crystal & system & theory & remark & result \\
\hline
gas-phase proton-transfer reaction AlH(CH₃)₂ + HI → AlH(CH₃)I + CH₄ & - & ωB97M-V//ωB97X-D3(BJ) & - & enthalpy of reaction at 298 K -154.2 kJ mol⁻¹; Δ_rG(100 °C, 1 bar) -151.1 kJ mol⁻¹; Δ_rG(200 °C, 1 bar) -150.4 kJ mol⁻¹; Δ_rG(300 °C, 1 bar) -149.5 kJ mol⁻¹; Δ_rG(400 °C, 1 bar) -148.4 kJ mol⁻¹ \\
the gas-phase reaction Hf(CH3O)3Cp + SiH(OSiH3)3 → Hf(Si(OSiH3)3)(CH3O)2Cp + CH3OH & second reactant: a molecular model of a hydride; surface modeled: silica & r²SCAN-D4//ωB97X-D3(BJ) & not checked against measurements & enthalpy of reaction at 298 K 151.5 kJ mol⁻¹ \\
gas-phase reaction Nb(OEt)5 → NbH(OEt)4 + MeCHO & - & r²SCAN-D4//PBE0-D3(BJ) & not checked against measurements & reaction enthalpy at 298 K 191.3 kJ mol⁻¹ \\
gas-phase oxidative addition of NH₃ to Pt(CH₃)₂ to form PtH(CH₃)₂(NH₂) & - & PW6B95-D3(BJ)//ωB97X-D3(BJ) & the same calculation in ωB97M-V missed its lab check on transition metals' reaction enthalpies; a species has a lower, rearranged form & enthalpy of reaction at 298 K 27.3 kJ mol⁻¹ \\